Calculated properties

## EtOH adsorbed on Si(100)-(2×1), with one NH2 and one H on each dimer, and every NH2 on the same side of the row, intact molecule, surface coverage 0.85 nm^-2
r²SCAN+rVV10 results
remark: not checked against measurements
binding energy to the surface (negative if bound): -0.64 eV

## polar orthorhombic (Pca21) ZrO2 with La on 6.25% of the cation sites, Ce on 3.12% of the cation sites and compensating vacancies on 1.56% of the O sites, stress-free, one quasi-random Zr29La2CeO63 cell, single domain, axis 1 the long one and 3 along the polarization as counted from fluorite
r²SCAN+rVV10 results
clamped-ion piezoelectric constant e33: 0.59 C/m²
e33^int: -2.27 C/m²
clamped-ion elastic constant C33: 408 GPa

## TaN/Al0.75Sc0.25N/TaN stack in short circuit ((0001)-oriented wurtzite film, N-terminated (111) electrodes), thickness: 8 cation planes, alloy ordering: zigzag chains of the minority cation, electrodes: B1 TaN strained to the film, model: abrupt, single-domain, interface: the one P points away from
r²SCAN+rVV10 results
remark: not checked against measurements; an electrode reconstructed
interplanar distance from the film's interfacial cation layer to the nearest electrode plane: 2.85 angstrom
rumpling of the electrode's first atomic plane: 0.14 angstrom
electrode Bader charge (half nearest the interface): 2.67 e/nm²
mean N Bader charge (outermost N sites of the film): -2.09 e
signed distance from the film's outermost cation plane to its outermost nitrogen atom (outward positive): 0.66 angstrom

## wurtzite ZnO (P63mc), Cr on Zn's site, in the growth that favours it most, with chemical potentials relative to the elements of -1.46 eV for Cr and 0 eV for Zn
r²SCAN with HSE06 band edges results
remark: not converged with the cell's size; a lower state may be missing; an unsure finite-size correction; not checked against measurements
defect formation energy of the +3 charge state for EF at the valence band edge: -2.37 eV

## HfZrO4 (Pc), vacancy of O next to a vacancy of O, polar orthorhombic phase, Hf and Zr in alternate (001) planes, charge -1, spin 1/2, on the O site with 2 Hf and 2 Zr at a mean 2.19 Å and the O site with 2 Hf and 2 Zr at a mean 2.19 Å, about C1 symmetry, nucleus: Zr with 6 O at 2.07 to 2.24 Å, 3.4 Å from the atom with the most spin
DD-PBE0 on HSE06 geometries results
remark: hardly checked against measurements for such a metal; this charge is never the stable one; the orbital term is left out, and may be large; the isotropic part lacks core polarization
anisotropic component (A∥ − A_iso)/2 of the ⁹¹Zr hyperfine tensor: -2.36 MHz

## Ruddlesden-Popper Sr2TiO4, (001) film at -1% biaxial strain, space group I4/mmm
DFT (LDA) results
remark: not checked against measurements
strain energy relative to the unstrained cell: 17.8 meV per formula unit
mean in-plane stress (positive for tension): -3.2 GPa

## ZrN (zirconium nitride) (Fm-3m), isolated 1.72 nm thick (111) slab, 13 atomic planes, both outermost planes Zr, competing magnetic configuration, max. site moment 0.27 μ_B, summed moment 0.54 μ_B
PBEsol on rescaled r²SCAN geometries results
remark: functionals differ widely on its moments
relative energy per cell of 13 atoms (reference spin state: largest moment 0.1 μB, sum of moments 0.2 μB): -0.002 eV

## clean TiSi2(001) with the C54 structure, MoO2Cl2 adsorbed on a full inhibitor layer of butanethiol (bound by BuSH → C4H9S* + H*; 5.1 per nm²), supercell area 1.57 nm², p_gas = 10 Pa
transition-state theory on optB88-vdW//r²SCAN+rVV10 results
remark: not checked against measurements; the slab has a lower form; with estimated vibrations
log10 θ_mol,eq (fractional, non-reactive) at 400 °C: -7.6

## CH3CH2CH adsorbed on the Ru (10-15) facet
optB88-vdW//rev-vdW-DF2 results
remark: the same calculation in rev-vdW-DF2 missed its lab check
E_form using CH4 gas and H2 gas as references: 1.41 eV

## cleavage of the CI2–Br bond in gas-phase CBrI2
CCSD(T)//ωB97X-D3(BJ) results
remark: not checked against measurements
bond dissociation energy at 0 K: 2.36 eV

## In-Ga-Zn oxide (amorphous, 3:1:1 metal atomic ratio), O atom (neighbours Zn at 1.93 Å (which has 4 O), Zn at 1.94 Å (4 O), Zn at 1.96 Å (4 O), In at 2.09 Å (5 O); 2.98 Å from the defect) at an O vacancy (charge +2; the missing O was bonded to 2 In and 2 Zn; nearest metals Zn at 2.2 Å, Zn at 2.7 Å, In at 2.9 Å, Ga at 3.1 Å and Ga at 3.1 Å), broadened by 1 eV, energy scale aligned to the experimental peak of ZnO
r²SCAN with half a core hole results
remark: not checked against measurements; a learned potential made the glass
peak absorption cross section at the oxygen K edge (1st peak out of 2): 1.18 Mb
O K-edge absorption cross section at the 2nd of 2 peaks: 0.66 Mb

## cyclo[C(CH2CH3)(SiI)CHCHCHCH]* dissociation to (EtCp)* and SiI* over Si-terminated IrSi(011) (indexed with b < a < c)
harmonic transition-state theory on rev-vdW-DF2 results
remark: this method missed its lab check on barriers
lg(k_fwd/s⁻¹) at 200 °C: 3.0
lg(k_fwd/s⁻¹) at 300 °C: 4.8
lg(k_fwd/s⁻¹) at 400 °C: 6.0